Within harmonic transition-state theory on RPBE//rev-vdW-DF2, the reaction Ir(MeCp)(cod)* → Ir(cyclo[C(CH2)CHCHCHCH])(cod)* + H* on Ir(111) (cod: 1,5-cyclooctadiene) (remark: an adsorbate's ring lies on the surface, and has nearly left its metal) is found to have a log10 of the backward rate constant in s⁻¹ (300 °C, per site at unit coverages) of -3.7. AlH2(N(CH3)3)* decomposition to AlH2* and N(CH3)3* over Pt(111) was studied in harmonic transition-state theory on rev-vdW-DF2 (remark: this method missed its lab check on barriers; a bond is so stretched that an adsorbate may be little more than its pieces; the path may rise further; only an estimate, as no saddle converged; further bonds break past the saddle), where its log10 of the backward rate constant in s⁻¹ (300 °C, per site at unit coverages) equals -15.4.